B2GP-PLYP-D3(BJ)//ωB97X-D3(BJ) predicts that the gas-phase dissociation Cu(nacnac)(CNMe) → Cu(nacnac) + CNMe (CNMe: methyl isocyanide, nacnac: N,N'-dimethyl-2,4-pentanediiminato) (remark: not checked against measurements) has a ΔE_diss(0 K) of 1.62 eV.